DFT results

Pt7InGe2 (I4/mmm) was studied in r2SCAN, where its modulus of elasticity in shear equals 57.4 GPa, its Young's modulus equals 158 GPa, its Poisson ratio equals 0.37, its mass density equals 16.5 g/cm3, its bulk modulus under hydrostatic loading equals 208 GPa and its universal anisotropic index equals 0.42.
Within r2SCAN, La8Ge5Te (I-4) is found to have a modulus of elasticity in shear of 26.9 GPa, a Young's modulus of 68.4 GPa, a Poisson ratio of 0.27, a mass density of 6.33 g/cm3, a bulk modulus under hydrostatic loading of 50.3 GPa and a universal anisotropic index of 0.19.
Within r2SCAN, the Zr-Co-In compound Zr₃CoIn (C2/m) is found to have a modulus of elasticity in shear of 36.7 GPa, a Young's modulus of 98.3 GPa, a Poisson ratio of 0.34, a mass density of 7.27 g/cm3, a bulk modulus under hydrostatic loading of 99.7 GPa and a universal anisotropic index of 1.1.
the Pr-Os compound PrOs₂ (P6₃/mmc) was studied in r2SCAN, where its modulus of elasticity in shear equals 34.7 GPa, its Young's modulus equals 98.6 GPa, its Poisson ratio equals 0.42, its mass density equals 15.2 g/cm3, its bulk modulus under hydrostatic loading equals 203 GPa and its universal anisotropic index equals 0.96.
the gold tin bismuth antimonide Au₄SnBi₂Sb (I4/mmm) was studied in r2SCAN+rVV10, where its modulus of elasticity in shear equals 19.0 GPa, its Young's modulus equals 53.2 GPa, its Poisson ratio equals 0.40, its mass density equals 12.5 g/cm3, its bulk modulus under hydrostatic loading equals 88.8 GPa and its universal anisotropic index equals 15.
the strontium ruthenium fluoride SrRuF₆ (C2) was studied in r2SCAN, where its modulus of elasticity in shear equals 17.7 GPa, its Young's modulus equals 46.6 GPa, its Poisson ratio equals 0.32, its mass density equals 4.03 g/cm3, its bulk modulus under hydrostatic loading equals 40.8 GPa and its universal anisotropic index equals 1.5.
Within r2SCAN, the Y-Rh-In compound Y₄RhIn₃ (P4/mmm) is found to have a modulus of elasticity in shear of 29.2 GPa, a Young's modulus of 76.9 GPa, a Poisson ratio of 0.32, a mass density of 6.71 g/cm3, a bulk modulus under hydrostatic loading of 69.9 GPa and a universal anisotropic index of 1.1.
Within r2SCAN, MgZrPd2Sb2 (I-42d) is found to have a modulus of elasticity in shear of 48.0 GPa, a Young's modulus of 125 GPa, a Poisson ratio of 0.31, a mass density of 7.46 g/cm3, a bulk modulus under hydrostatic loading of 108 GPa and a universal anisotropic index of 0.21.
As3 Si1 Zn2 (Imm2) was studied in r2SCAN, where its modulus of elasticity in shear equals 36.2 GPa, its Young's modulus equals 92.8 GPa, its Poisson ratio equals 0.28, its mass density equals 4.93 g/cm3, its bulk modulus under hydrostatic loading equals 70.4 GPa and its universal anisotropic index equals 0.82.
GdIrSi3 (I4mm) was studied in r2SCAN, where its modulus of elasticity in shear equals 67.8 GPa, its Young's modulus equals 175 GPa, its Poisson ratio equals 0.29, its mass density equals 8.38 g/cm3, its bulk modulus under hydrostatic loading equals 136 GPa and its universal anisotropic index equals 0.04.
Within r2SCAN, Na2PtS2 (Cmc21) is found to have a modulus of elasticity in shear of 18.8 GPa, a Young's modulus of 49.7 GPa, a Poisson ratio of 0.32, a mass density of 5.06 g/cm3, a bulk modulus under hydrostatic loading of 42.1 GPa and a universal anisotropic index of 2.0.
Within r2SCAN, O8 P2 Rh1 Sr1 (C2/m) is found to have a modulus of elasticity in shear of 43.8 GPa, a Young's modulus of 111 GPa, a Poisson ratio of 0.27, a mass density of 4.16 g/cm3, a bulk modulus under hydrostatic loading of 69.6 GPa and a universal anisotropic index of 0.73.
HfMoAs4 (Cm) was studied in r2SCAN, where its modulus of elasticity in shear equals 90.6 GPa, its Young's modulus equals 220 GPa, its Poisson ratio equals 0.21, its mass density equals 8.66 g/cm3, its bulk modulus under hydrostatic loading equals 127 GPa and its universal anisotropic index equals 0.30.
Within r2SCAN+U, Ni3VO4(AsO4) (C2/m) is found to have a modulus of elasticity in shear of 73.3 GPa, a Young's modulus of 189 GPa, a Poisson ratio of 0.29, a mass density of 5.18 g/cm3, a bulk modulus under hydrostatic loading of 147 GPa and a universal anisotropic index of 0.03.
Within r2SCAN, the gold tin arsenide AuSn₃As₂ (Immm) is found to have a modulus of elasticity in shear of 27.9 GPa, a Young's modulus of 74.1 GPa, a Poisson ratio of 0.33, a mass density of 8.28 g/cm3, a bulk modulus under hydrostatic loading of 70.9 GPa and a universal anisotropic index of 2.1.
the lanthanum indium molybdenum oxide LaInMo₂O₈ (P-3m1) was studied in r2SCAN+U, where its modulus of elasticity in shear equals 9.4 GPa, its Young's modulus equals 25.5 GPa, its Poisson ratio equals 0.36, its mass density equals 3.87 g/cm3, its bulk modulus under hydrostatic loading equals 28.9 GPa and its universal anisotropic index equals 0.98.